Computed values

Ag1 Cu1 Hg1 S4 Sn1 in I-4 by B3PW91 => calculated band gap 1.05 eV
Cu1 Mg1 Ti1 Zn1 in F-43m by RPA@r²SCAN => formation energy from the elements -0.09 eV atom⁻¹
AgAuN4Te2 in P-1, +0.75% uniaxial strain along [010] by r²SCAN+D3(BJ) => calculated band gap 0.52 eV
B2 C1 Ta2 W1 in Amm2 by DFT-HSE06 (remark: doubtful: it includes the strain energy of another functional's geometry) => formation energy from the elements 0.06 eV atom⁻¹
Hg3 Se4 Zn1 in R3m, +1% (11-20) biaxial strain by DFT-r2SCAN => softest optical mode frequency at q = 0 (negative if unstable) 18.37 cm-1
HfTaS3Se in P3m1 by DFT-HSE06 => calculated band gap 0.00 eV
hexagonal close-packed aluminium, under uniaxial strain of +1.6% in the [0001] direction by HISS => average vF 16.92 10⁵ m/s, σ_uniaxial (tensile > 0) 2.713 GPa
delafossite YCuO2 in R-3m by mBJ => calculated band gap 2.76 eV [experiment: YCuO2 (phase not stated): optical gap 3.5 eV]
Sc1 Sn1 Te1 in P4/nmm by DFT-HSE06 => calculated band gap 0.00 eV
CaMg5Se6 in Cm by DFT-HSE06 (remark: doubtful: it includes the strain energy of another functional's geometry) => energy of mixing ΔE_mix (reference states: MgSe and CaSe, both in space group F-43m) 14.24 meV per atom
Hf1 Si1 Ti1 in P4/nmm, under uniaxial strain of +2.4% in the [110] direction by HISS => calculated band gap 0.00 eV
Ge1 Nb3 Ta2 in R-3m by DFT-r2SCAN => calculated density 11.10 g/cm³, avg. NN distance rNN 2.799 Å, a 5.280 Å, unit-cell parameter c 13.26 Å, ⟨dNN⟩ (Nb site, 6-fold coordination) 2.655 Å
Mg3CdZn4Se8 in P3m1, on the lattice of Mg3CdZn4S8 by DFT-r2SCAN => avg. NN distance rNN 2.382 Å, ⟨dNN⟩ (Se site, 4-fold coordination) 2.407 Å
Lu2 N1 S1 in R3m by DFT-r2SCAN => calculated density 10.06 g/cm³, avg. NN distance rNN 2.453 Å, a 3.484 Å, unit-cell parameter c 18.66 Å, ⟨dNN⟩ (Lu site, 3-fold coordination) 2.381 Å
Cl2 Mn1 O2 Sr2 in I4/mmm, under uniaxial strain of -0.8% in the [001] direction by PET-OMat-S (machine-learned potential) => mean atomic volume 19.2 Å³ per atom
Br1 Cl3 Li2 Zn1 in Cm by DFT-PBEsol => incompressibility 16 GPa